Simulation summary

Compound & Space group & System & Method & Result \\
\hline
CdZnSi$_2$P$_4$ & I$\bar{4}$2m & - & HSE06 & calculated smallest valence-to-conduction band separation at the same k-point 1.42 eV \\
Ru$_6$Ga$_5$Ge & Cmmm & - & r2SCAN & calculated density 10.55 g cm⁻³; formation energy with respect to competing phases 0 meV per atom; atomisation energy per atom 4.98 eV per atom; electronic density of states at the Fermi level N(E$_F$) 0.79 per eV per atom \\
CaZnO$_2$ & Pnma & - & r2SCAN & energy of the next band above the CBM at the same k-point, relative to the CBM 1.47 eV; closest approach in energy of the top valence band to the next lower band around the VBM 0.00 eV; minimum eigenvalue of the hole effective-mass tensor 0.67 m_0; largest principal effective mass of holes 17.63 m_0; energy separation between the VBM and the opposite-spin valence band edge 0.00 eV; splitting between the top two valence bands at the VBM 0.17 eV \\
Tl$_2$Cu$_2$ZrTe$_4$ & C222 & - & derived from AMSET without the carriers' screening of phonons (r2SCAN's bands fitted to HSE06's, with spin-orbit coupling), and from the phonons' Boltzmann equation (r2SCAN+rVV10) & n-type zT_max at 600 K with κ$_{lat}$ extrapolated from 300 K 1.049 \\
Sc$_4$AsTe$_3$ & Cmmm & - & r2SCAN & total magnetic moment per atom 0.00 μB per atom \\
BaNb2O3(PO4)2 & R-3c & - & HSE06 & formation energy -2.75 eV per atom \\
CaV4O6 & C2/c & - & r2SCAN+U & volume 10.4 Å3/atom \\
PdIn & Pm$\bar{3}$m & (211) surface & r2SCAN & E$_{vac}$ − E$_F$ 4.49 eV \\